{"formula": "MgAl₂Se₄", "sg": "I4̄2m", "xc": "DFT-HSE06", "energy of formation [eV per atom]": -1.12}
{"formula": "CdGeAsP", "sg": "I2₁2₁2₁", "xc": "DFT-PBEsol", "volume [Å³ per atom]": 23.5}
{"formula": "YLu₃S₈", "sg": "P1", "xc": "vdW-DF2", "volume [Å³ per atom]": 23.6}
{"formula": "Hf4CN3", "sg": "Pmmm", "xc": "WC", "density of states within about 0.2 eV of the Fermi level [states/eV per atom]": 0.289}
{"formula": "FeNi3", "sg": "I4/mmm", "xc": "DFT-r2SCAN", "lowest optical phonon at the zone centre (negative if imaginary) [cm⁻¹]": 199.3}
{"formula": "LuScZnIn", "sg": "I4/mmm", "case": "-1.5% biaxial strain in the (110) plane", "xc": "HISS+SOC", "density of states within about 0.2 eV of the Fermi level [states/eV per atom]": 0.471, "energy relative to the unstrained cell [meV/atom]": 1.684, "mean in-plane stress, positive in tension [GPa]": -1.023}
{"formula": "MoCu₄Al₃", "sg": "P4/mmm", "xc": "DFT-PBEsol", "energy of formation [eV per atom]": -0.08}
{"formula": "ZrPdAgSn", "sg": "F4̄3m", "xc": "PET-MAD-S 1.6 (machine-learned potential)", "energy of formation [eV per atom]": -0.41}
{"formula": "Ti₄Ni₄In₂BiSb", "sg": "I4̄", "xc": "r2SCAN+rVV10", "volume [Å³ per atom]": 17.3}
{"formula": "NbW", "sg": "Pm3̄m", "xc": "AM05", "energy of formation [eV per atom]": -0.02}
{"formula": "PtTeBr₂", "sg": "P2₁/m", "case": "on the lattice of PtTeCl2", "xc": "r2SCAN+rVV10", "lowest optical phonon at the zone centre (negative if imaginary) [cm⁻¹]": 45.42}
{"formula": "Al₄SeS₅", "sg": "P1", "xc": "DFT-HSE06", "volume [Å³ per atom]": 22.8}